Calculated properties

Calculations on Ba3PtSe2 [Immm, #71] with r2SCAN+rVV10 yield a vibrational free energy at 50 K of 15 meV per atom, a vibrational free energy at 100 K of 6 meV per atom, a vibrational free energy at 200 K of -26 meV per atom, a vibrational free energy at 298 K of -71 meV per atom, a vibrational free energy at 600 K of -252 meV per atom and a vibrational free energy at 1000 K of -552 meV per atom. Calculations on Ca2MgTeO6 [C2/m, #12] with r2SCAN yield an electron Fröhlich coupling constant of 2.51, a binding energy of the electron polaron of 164 meV, a polaronic electron mass of 0.92 mₑ, a valence-band Fröhlich constant of 5.07, an Eb (hole polaron) of 347 meV and a mean polar LO phonon energy of 63 meV. Calculations on Zr2O(AsO4)2 [C2/m] (at 600 K) with r2SCAN yield a median group velocity of heat-carrying phonons along the direction of highest thermal conductivity of 2.3 km s⁻¹ and a median lifetime of heat-carrying phonons along the direction of highest thermal conductivity of 0.72 ps. With r2SCAN, we obtain for La2Fe2S5 [Cmc21, #36] a spontaneous electric polarisation (Ps) of 27.7 μC cm⁻², a barrier height for polarisation switching, upper bound of 29.0 meV per atom, a potential-well depth of the polar phase (upper limit) of 29.0 meV per atom, an upper bound on the theoretical polarization switching field of 12.4 MV/cm and a total-energy difference E(nonpolar reference) − E(polar) of 29.0 meV per atom. With r2SCAN, we obtain for MgPtSi [Pnma, #62] an rms displacement of Si along the a axis at 298 K of 0.091 Å, a r.m.s. amplitude of vibration of silicon parallel to the b axis at 298 K of 0.078 Å and a √⟨u_c²⟩ of Si at 298 K of 0.089 Å. Calculations on tetragonal PbTiO3 [P4mm, #99] with r2SCAN yield a Pb-projected mean phonon frequency of 79 1/cm, a Ti-projected mean phonon frequency of 325 1/cm and an O-projected mean phonon frequency of 383 1/cm. Calculations on Cu3TaTe4 [P-43m, #215] with r2SCAN and r2SCAN+rVV10 yield a largest component of the Pockels tensor of 1.22 pm/V, a (n³r)_max of 32.0 pm/V, a maximum electro-optic figure of merit n³r/ε (ε along the field) of 3.50 pm/V and an index of refraction of 2.974. With r2SCAN, we obtain for SrBiCuOSe2 [P21/m, #11] a frequency of the most intense IR-active phonon of 528 1/cm, an absolute infrared intensity of the most intense band of 840 km/mol, a total infrared intensity of 2846 km/mol and a highest infrared-active longitudinal optical mode frequency of 580 1/cm. Calculations on holes in Cu2In2TeS3 [C2, #5] with r2SCAN + spin-orbit coupling (remark: The undoped crystal's own electrons and holes change the coefficient by 10 μV/K or more up to 10¹⁹ per cm³ at 600 K and up to 10²⁰ at 900 K, and the second set's often at heavier doping and lower temperature too. Those values, of which some even have their sign reversed, hang on the gap, and on giving electrons and holes the same relaxation time. r2SCAN usually makes a gap too narrow. HSE06 gives these bands a gap of 1.01 eV) yield a S (600 K, doping 1e+18 cm⁻³) of -80 μV K⁻¹, a S (600 K, doping 1e+19 cm⁻³) of 440 μV K⁻¹, a S (600 K, doping 1e+20 cm⁻³) of 304 μV K⁻¹ and a S (600 K, doping 1e+21 cm⁻³) of 136 μV K⁻¹. Calculations on holes in CaZnSi [P63/mmc, #194] with r2SCAN + spin-orbit coupling (remark: The undoped crystal's own electrons and holes change the coefficient by 10 μV/K or more up to 10²⁰ per cm³ at 300 K, up to 10²⁰ at 600 K and up to 10²⁰ at 900 K, and the second set's often at heavier doping and lower temperature too. Those values, of which some even have their sign reversed, hang on the overlap, and on giving electrons and holes the same relaxation time. r2SCAN can close a real gap. HSE06 gives these bands no gap) yield a peak relaxation-time-normalized power factor at room temperature of 1.8 ×10¹⁰ W/(m K² s), a peak relaxation-time-normalized power factor at 600 K of 6.5 ×10¹⁰ W/(m K² s) and a peak relaxation-time-normalized power factor at 900 K of 13 ×10¹⁰ W/(m K² s). With r2SCAN+rVV10, we obtain for CsTmCoS3 [Cmcm] a specific heat capacity at constant volume cV (T = 298 K) of 0.303 J/g·K. With r2SCAN+U+rVV10, we obtain for V3As2O9 [P4bm, #100] (absolute temperature 600 K) a median free path ℓ of the phonons that carry heat of 29 nm, a median group velocity of heat-carrying phonons of 3.5 km s⁻¹ and a median lifetime of the phonons responsible for heat conduction of 6.4 ps.